First-principles data

TiTa$_{3}$Nb$_{2}$C$_{3}$ in P3m1, trigonal, neutral vacant Ta site (site 1 of 3), calculated in a cell of 36 atoms by r2SCAN -> density of states within about 0.4 eV of the Fermi level 0.534 states/eV per atom
Mg$_{6}$IrZn in I4/mmm, tetragonal by LDA (VWN) -> density of states within about 0.4 eV of the Fermi level 0.333 states/eV per atom
Ga$_{2}$Al$_{2}$N$_{3}$P in R3m, rhombohedral, neutral vacant N site (site 3 of 3), calculated in a cell of 32 atoms by v2-sregTM -> density of states within about 0.4 eV of the Fermi level 0.163 states/eV per atom
Hf$_{4}$Bi$_{2}$SbP in P$\bar{3}$m1, trigonal, Ga substituting for Sb, 1 out of 4 by r2SCAN -> density of states within about 0.4 eV of the Fermi level 0.383 states/eV per atom
SnGe4 in I41/a by r2SCAN -> density of states within about 0.4 eV of the Fermi level 0.028 states/eV per atom
zeta-Cu$_{10}$Sn$_{3}$ in P6$_{3}$/m, hexagonal by rev-vdW-DF2 -> density of states within about 0.4 eV of the Fermi level 0.229 states/eV per atom
Y$_{3}$Ni$_{2}$AuIn$_{3}$ in P31m, trigonal, neutral O at an interstitial site, calculated in a cell of 27 atoms by PBEsol -> density of states within about 0.4 eV of the Fermi level 0.582 states/eV per atom
Ga4N2PAs in Pm, Mg substituting for Ga (site 1 of 4), 1 in 16 by vdW-DF3-opt2 -> density of states within about 0.4 eV of the Fermi level 0.131 states/eV per atom